Calculated properties

formula, symmetry, case, theory, remark, result
amorphous oxide with a metal composition of In:Ga:Zn = 2:1:3, -, "In atom (with a share of the trapped electrons; neighbours O at 2.20, 2.23, 2.26 and 2.45 Å; nearest metal Zn at 2.65 Å; 3.23 Å from the defect) at interstitial H (charge -1; as a hydroxyl; nearest metals Zn at 2.5 Å, Zn at 2.6 Å, In at 2.8 Å, Ga at 3.0 Å and In at 3.2 Å)", HSE06 ΔSCF on r2SCAN geometries, "not checked against measurements; a learned potential made the glass; it may ionize in a larger cell; metals trap two of the electrons, and in HSE06 such forms are almost never as stable as charge +1; includes a lasting rearrangement of the glass; without the cell's charged background, about 0.2 eV higher per unit of positive charge", In 3d BE shift vs. mean In BE of the defect-free film -0.75 eV
amorphous indium-zinc oxide (1:2 In:Zn), -, metal with a share of the trapped electrons at interstitial H (charge -1; with two electrons trapped on metals), r2SCAN ΔSCF, "not checked against measurements; a learned potential made the glass; without the cell's charged background, about 0.2 eV higher per unit of positive charge; most sites may ionize in a larger cell; most sites include a lasting rearrangement of the glass; most sites are probably less stable than at charge +1", "average In 3d chemical shift at 32 indium sites from the mean indium binding energy in the defect-free film -0.35 eV; In 3d binding energy minus its mean value in the defect-free film (minimum over 32 In sites) -0.89 eV; highest indium 3d binding-energy shift among the 32 sites occupied by indium, with that element's mean in the defect-free film taken as zero 0.26 eV; avg. ΔBE(In 3d) (12 sites bonded to 3 O, vs. mean In BE of the defect-free film) -0.27 eV; avg. ΔBE(In 3d) (16 sites bonded to 4 O, vs. mean In BE of the defect-free film) -0.43 eV; avg. ΔBE(In 3d) (4 sites bonded to 5 O, vs. mean In BE of the defect-free film) -0.28 eV"
amorphous indium-gallium oxide (2:1 In:Ga), -, "In atom (neighbours O at 2.06, 2.11, 2.17, 2.18, 2.36 and 2.39 Å; nearest metal Ga at 3.16 Å; 2.43 Å from the defect) at interstitial H (charge +1; as a hydroxyl; nearest metals In at 2.4 Å, In at 2.4 Å, In at 3.0 Å, Ga at 3.1 Å and Ga at 3.1 Å)", LAK ΔSCF on r2SCAN geometries, "not checked against measurements; a learned potential made the glass; without the cell's charged background, about 0.2 eV higher per unit of positive charge", In 3d BE shift vs. mean In BE of the defect-free film -0.20 eV
amorphous oxide with a metal composition of In:Ga:Zn = 3:2:1, -, "In atom (neighbours O at 2.14, 2.14, 2.15, 2.40 and 2.49 Å; H at 1.80 Å; nearest metal In at 3.16 Å; 1.8 Å from the defect) at an O vacancy holding one H (charge +1; as H on metal; the missing O was bonded to 3 In; nearest metals In at 2.0 Å, In at 2.5 Å, In at 3.2 Å, In at 3.3 Å and Ga at 3.5 Å)", r2SCAN ΔSCF, "not checked against measurements; a learned potential made the glass; without the cell's charged background, about 0.2 eV higher per unit of positive charge", In 3d BE shift vs. mean In BE of the defect-free film 0.06 eV
tetragonal stannous oxide, -, "(In_Sn + V_O) complex, charge +1, atom: In with 3 O at 2.28 to 2.41 Å, part of the defect", HSE06 ΔSCF on r2SCAN geometries, "such values missed their lab check, which had only other elements", In 3d core-level binding energy shift relative to substitutional In on the Sn site in charge state -1 0.58 eV
amorphous oxide with a metal composition of In:Ga:Zn = 2:3:1, -, "In atom (neighbours O at 2.13, 2.14, 2.15, 2.19, 2.25 and 2.41 Å; nearest metal Ga at 3.15 Å; 2.79 Å from the defect) at interstitial H (charge +1; as a hydroxyl; nearest metals Ga at 2.5 Å, In at 2.6 Å, Zn at 2.7 Å, In at 2.8 Å and Ga at 2.8 Å)", r2SCAN ΔSCF, "not checked against measurements; a learned potential made the glass; without the cell's charged background, about 0.2 eV higher per unit of positive charge", In 3d BE shift vs. mean In BE of the defect-free film 0.17 eV
amorphous indium-gallium oxide (3:1 In:Ga), -, "In atom (neighbours O at 2.06, 2.13, 2.16 and 2.19 Å; H at 1.87 Å; nearest metal Ga at 3.14 Å; 1.87 Å from the defect) at interstitial H (charge -1; as H on metal; nearest metals In at 1.9 Å, In at 2.0 Å, Ga at 2.7 Å, In at 3.2 Å and In at 3.2 Å)", HSE06 ΔSCF on r2SCAN geometries, "not checked against measurements; a learned potential made the glass; usually not the lowest form at this charge; includes a lasting rearrangement of the glass; without the cell's charged background, about 0.2 eV higher per unit of positive charge", In 3d BE shift vs. mean In BE of the defect-free film 0.04 eV
amorphous oxide with a metal composition of In:Ga:Zn = 4:2:3, -, "In atom (with a share of the trapped electrons; neighbours O at 2.09, 2.10 and 2.15 Å; nearest metal In at 2.88 Å; 1.86 Å from the defect) at an O vacancy with one H 2.8 Å away (charge -1; as H on metal; the missing O was bonded to 3 In; the metals nearest to the vacant site are In at 1.9 Å, In at 2.0 Å, In at 2.5 Å, In at 3.1 Å and In at 3.2 Å)", HSE06 ΔSCF on r2SCAN geometries, "not checked against measurements; a learned potential made the glass; metals trap two of the electrons, and in HSE06 such forms are almost never as stable as charge +1; without the cell's charged background, about 0.2 eV higher per unit of positive charge", In 3d BE shift vs. mean In BE of the defect-free film -0.33 eV
amorphous oxide with a metal composition of In:Ga:Zn = 4:1:1, -, "In atom (with a share of the trapped electrons; neighbours O at 2.13, 2.23, 2.25 and 2.53 Å; nearest metal In at 2.96 Å; 1.79 Å from the defect) at an O vacancy (charge 0; the missing O was bonded to 4 In; nearest metals In at 1.8 Å, In at 2.1 Å, In at 2.2 Å, In at 2.8 Å and In at 3.5 Å)", LAK ΔSCF on r2SCAN geometries, not checked against measurements; a learned potential made the glass; includes a lasting rearrangement of the glass, In 3d BE shift vs. mean In BE of the defect-free film -0.24 eV
amorphous In-Ga-Zn oxide (In:Ga:Zn = 1:3:6), -, metal with a share of the trapped electrons at an O vacancy holding one H (charge -1; with two electrons trapped on metals), HSE06 ΔSCF on r2SCAN geometries, "not checked against measurements; a learned potential made the glass; without the cell's charged background, about 0.2 eV higher per unit of positive charge; most sites may ionize in a larger cell; some sites aren't minima in HSE06; some sites include a lasting rearrangement of the glass; most sites are probably less stable than at charge +1", "average In 3d chemical shift at 8 indium sites from the mean indium binding energy in the defect-free film -0.74 eV; In 3d binding energy minus its mean value in the defect-free film (minimum over 8 In sites) -1.17 eV; highest indium 3d binding-energy shift among the 8 sites occupied by indium, with that element's mean in the defect-free film taken as zero -0.22 eV"
amorphous In-Ga-Zn oxide (In:Ga:Zn = 1:4:1), -, "In atom (with a share of the trapped electrons; neighbours O at 2.10, 2.14, 2.25, 2.34 and 2.59 Å; nearest metal Ga at 2.91 Å; 1.86 Å from the defect) at an O vacancy with one H 2.6 Å away (charge -1; as H on metal; the missing O was bonded to 1 In and 2 Ga; the metals nearest to the vacant site are Ga at 1.4 Å, In at 1.9 Å, Ga at 2.1 Å, Zn at 3.1 Å and Ga at 3.4 Å)", LAK ΔSCF on r2SCAN geometries, "not checked against measurements; a learned potential made the glass; metals trap two of the electrons, and in HSE06 such forms are almost never as stable as charge +1; without the cell's charged background, about 0.2 eV higher per unit of positive charge", In 3d BE shift vs. mean In BE of the defect-free film -0.43 eV
amorphous indium-zinc oxide (5:1 In:Zn), -, "In atom (neighbours O at 2.06, 2.06 and 2.17 Å; H at 1.85 and 1.94 Å; nearest metal In at 3.25 Å; 1.75 Å from the defect) at an O vacancy holding two H (charge 0; as two H on metals; the missing O was bonded to 3 In; nearest metals In at 1.8 Å, In at 2.3 Å, In at 2.4 Å, In at 3.1 Å and In at 3.3 Å)", HSE06 ΔSCF on r2SCAN geometries, not checked against measurements; a learned potential made the glass, In 3d BE shift vs. mean In BE of the defect-free film 0.11 eV
amorphous SiO2/amorphous InGaZnO4 heterostructure, -, In atom (bonded to 6 O at 2.03 to 2.37 Å; 3.2 Å from the defect's centre; 1.8 Å into the amorphous InGaZnO4 from the interface) at a Ga vacancy with added H (charge -2; 3.0 Å into the amorphous InGaZnO4 from the interface) in a stack, PBEsol ΔSCF on HSE06 geometries, atoms' shifts narrowly missed their lab check; one small model of the interface; includes a wider rearrangement of the stack, "In 3d chemical shift relative to the same atom in the absence of the defect -0.09 eV; In 3d binding-energy shift excluding final-state screening, vs. the same atom with no defect -0.12 eV; final-state relaxation contribution to the In 3d BE shift vs. the same atom with no defect 0.03 eV"
amorphous oxide with a metal composition of In:Ga:Zn = 3:1:2, -, "In atom (neighbours O at 2.10, 2.14, 2.17, 2.25 and 2.33 Å; H at 1.90 Å; nearest metal In at 3.05 Å; 1.9 Å from the defect) at interstitial H (charge -1; as H on metal; nearest metals In at 1.9 Å, In at 2.0 Å, Zn at 2.3 Å, Zn at 2.8 Å and In at 3.2 Å)", LAK ΔSCF on r2SCAN geometries, "not checked against measurements; a learned potential made the glass; usually not the lowest form at this charge; without the cell's charged background, about 0.2 eV higher per unit of positive charge", In 3d BE shift vs. mean In BE of the defect-free film -0.02 eV
amorphous indium-gallium oxide (1:5 In:Ga), -, "In atom (neighbours O at 2.05, 2.11, 2.14, 2.14, 2.25 and 2.48 Å; nearest metal Ga at 3.11 Å), quenched structure 6, no defects", HSE06 ΔSCF on r2SCAN geometries, not checked against measurements; a learned potential made the glass, In 3d BE shift vs. mean In BE of the defect-free film 0.06 eV
amorphous In-Ga-Zn oxide (In:Ga:Zn = 10:1:1), -, "In atom (with a share of the trapped electrons; neighbours O at 2.19, 2.23, 2.27 and 2.29 Å; nearest metal In at 3.10 Å; 3.23 Å from the defect) at interstitial H (charge -1; as a hydroxyl; nearest metals In at 2.7 Å, In at 2.8 Å, Zn at 2.9 Å, In at 3.2 Å and In at 3.3 Å)", r2SCAN ΔSCF, "not checked against measurements; a learned potential made the glass; it may ionize in a larger cell; metals trap two of the electrons, and in HSE06 such forms are almost never as stable as charge +1; without the cell's charged background, about 0.2 eV higher per unit of positive charge", In 3d BE shift vs. mean In BE of the defect-free film -0.39 eV
GaN (gallium(III) nitride), -, "(In_Ga + Li_Ga) complex, charge -2, atom: In with 4 N at 2.06 to 2.14 Å, part of the defect", HSE06 ΔSCF on r2SCAN geometries, "such values missed their lab check, which had only other elements", In 3d core-level binding energy shift relative to substitutional In on the Ga site in charge state 0 -0.95 eV
amorphous In-Ga-Zn oxide (In:Ga:Zn = 3:1:1), -, "In atom (with a share of the trapped electrons; neighbours O at 2.10, 2.13, 2.21 and 2.22 Å; nearest metal Zn at 3.00 Å; 1.62 Å from the defect) at an O vacancy (charge 0; the missing O was bonded to 2 In and 2 Zn; nearest metals In at 1.6 Å, In at 1.8 Å, Zn at 2.3 Å, Zn at 2.5 Å and Zn at 3.2 Å)", LAK ΔSCF on r2SCAN geometries, not checked against measurements; a learned potential made the glass; includes a lasting rearrangement of the glass, In 3d BE shift vs. mean In BE of the defect-free film -0.47 eV
amorphous HfO2/amorphous In3GaZn2O8 heterostructure, -, In atom (bonded to 5 O at 2.05 to 2.34 Å and 1 F at 2.32 Å; bonded to the added F; 3.3 Å into the amorphous In3GaZn2O8 from the interface) at an O vacancy with added F (charge +1; 2.8 Å into the amorphous In3GaZn2O8 from the interface) in a stack, PBEsol ΔSCF on HSE06 geometries, atoms' shifts narrowly missed their lab check; one small model of the interface, In 3d binding energy shift relative to the average inside the defect-free amorphous In3GaZn2O8 0.42 eV; initial-state contribution to the In 3d core-level shift relative to the mean line position inside defect-free amorphous In3GaZn2O8 0.35 eV; final-state contribution to the In 3d core-level shift relative to the mean line inside defect-free amorphous In3GaZn2O8 0.07 eV
amorphous Al2O3/amorphous InGa3Zn2O8 heterostructure, -, In atom (bonded to 6 O at 2.06 to 2.43 Å; 2.4 Å from the defect's centre; 5.3 Å into the amorphous InGa3Zn2O8 from the other interface) at an O vacancy (charge +2; 6.5 Å into the amorphous InGa3Zn2O8 from the interface) in a stack, HSE06 ΔSCF, atoms' shifts narrowly missed their lab check; one small model of the interface; includes a wider rearrangement of the stack; atoms move off their sites, In 3d binding energy shift relative to the average inside the defect-free amorphous InGa3Zn2O8 0.59 eV
amorphous indium-gallium oxide (1:1 In:Ga), -, "In atom (neighbours O at 2.00, 2.03, 2.06 and 2.09 Å; nearest metal Ga at 3.23 Å; 2.26 Å from the defect) at an O vacancy (charge +2; the missing O was bonded to 3 In and 1 Ga; nearest metals In at 2.3 Å, Ga at 2.4 Å, In at 2.6 Å, In at 2.8 Å and In at 3.8 Å)", LAK ΔSCF on r2SCAN geometries, "not checked against measurements; a learned potential made the glass; without the cell's charged background, about 0.2 eV higher per unit of positive charge", In 3d BE shift vs. mean In BE of the defect-free film 0.53 eV
monoclinic hafnium dioxide, P21/c, "(In_Hf + S_O) complex, charge -1, on the O site with 3 Hf at 2.04 to 2.14 Å, atom: In with 5 O at 2.08 to 2.35 Å and 1 S at 2.32 Å, part of the defect", r2SCAN ΔSCF, "such values missed their lab check, which had only other elements", "In 3d core-level binding energy shift relative to substitutional In on the Hf site in charge state -1 -0.06 eV; initial-state component of the In 3d XPS chemical shift, referenced to indium substituting for hafnium in the -1 charge state 0.15 eV; final-state contribution to the In 3d core-level shift relative to In on the Hf site in charge state -1 -0.21 eV"
CuAu-I ordered InGaAs2, P-4m2, "Te on As's site next to a vacancy of As, In and Ga in alternate (001) planes (the real alloy is mostly random), charge 0, atom: In with 1 Ga at 2.71 Å, 2 As at 2.80 to 2.82 Å, 1 In at 2.94 Å and 1 Te at 3.43 Å, part of the defect", PBEsol ΔSCF on r2SCAN geometries, "such values missed their lab check, which had only other elements; one k-point can split like atoms by about 0.3 eV", In 3d BE shift vs. pristine crystal -0.18 eV
amorphous oxide with a metal composition of In:Ga:Zn = 1:1:4, -, "In atom (neighbours O at 2.08, 2.08, 2.10, 2.22 and 2.38 Å; nearest metal Zn at 3.00 Å; 2.56 Å from the defect) at an O vacancy (charge +2; the missing O was bonded to 1 In, 1 Ga and 2 Zn; nearest metals Zn at 2.1 Å, Zn at 2.3 Å, Ga at 2.3 Å, In at 2.6 Å and Ga at 2.9 Å)", HSE06 ΔSCF on r2SCAN geometries, "not checked against measurements; a learned potential made the glass; without the cell's charged background, about 0.2 eV higher per unit of positive charge", In 3d BE shift vs. mean In BE of the defect-free film 0.66 eV